Comparing methods with experiment: density

Ir3Si4 (Pnma): calculated: r2SCAN 11.27 g/cm³ | experiment: 11.36 g/cm³ (Rh3Si4 type, powder, X-ray density)
TlTmTe2 (R-3m): calculated: r2SCAN 7.65 g/cm³; r²SCAN+rVV10 7.81 g/cm³; PBE 7.56 g/cm³ | experiment: 7.58 g/cm³ (α-NaFeO2 type, X-ray density)
KTl2MoF6 (Fm-3m): calculated: PBE 5.6 g/cm³; r²SCAN+U 5.89 g/cm³; r2SCAN 5.92 g/cm³ | experiment: 6 g/cm³ (elpasolite, powder)
Mn2O3 (Pbca): calculated: HSE06 5.03 g/cm³; r²SCAN+U 4.94 g/cm³ | experiment: 4.89 g/cm³ (α, 298 K)
Cd2P2O7 (P-1): calculated: HSE06 4.78 g/cm³; r2SCAN 4.93 g/cm³; r²SCAN+rVV10 5.05 g/cm³ | experiment: 4.965 g/cm³
chalcopyrite ZnSnP2 (I-42d): calculated: PBE 4.395 g/cm³; r2SCAN 4.52 g/cm³; HSE06 4.48 g/cm³ | experiment: 4.52 g/cm³ (chalcopyrite, 298 K, X-ray)
Ag (Fm-3m): calculated: PBE 10.05 g/cm³; LDA 11.17 g/cm³; PBEsol 10.77 g/cm³ | experiment: 10.5 g/cm³ (cubic close-packed)
marcasite-type NiSe2 (Pnnm): calculated: PBEsol 6.95 g/cm³; r2SCAN 6.43 g/cm³; r²SCAN+rVV10 6.53 g/cm³ | experiment: 6.72 g/cm³ (kullerudite, calculated from cell, X-ray); 6.73 g/cm³ (marcasite, from X-ray cell)
rock-salt LiH: calculated: r²SCAN+rVV10 0.83 g/cm³; r2SCAN 0.82 g/cm³; PBE 0.826 g/cm³ | experiment: 0.77 g/cm³ (293 K, approximate)
(H3O)NO3 (Pna21): calculated: r²SCAN+rVV10 1.94 g/cm³ | experiment: 1.764 g/cm³ (solid, 194 K)
EuBr3 (Cmcm): calculated: r²SCAN+rVV10 5.51 g/cm³; r2SCAN 5.2 g/cm³; rev-vdW-DF2 5.564 g/cm³ | experiment: 5.4 g/cm³ (orthorhombic)
Li2CO3 (C2/c): calculated: PBE 2.261 g/cm³ | experiment: 2.11 g/cm³ (monoclinic, 298 K); 2.1 g/cm³ (zabuyelite); 2.111 g/cm³ (monoclinic); 2.09 g/cm³ (zabuyelite, single crystal, 289 K, heavy liquid)